zinc blende Si$_{0.5}$Ge$_{0.5}$, Mn$_{i}$, ordered alloy, +2 charge state, S = 5/2, approximately T$_{d}$ symmetry by PBEsol on HSE06 geometries -> total net spin on germanium atoms 0.80 electrons, total net spin on manganese atoms 3.44 electrons, total net spin on silicon atoms 0.77 electrons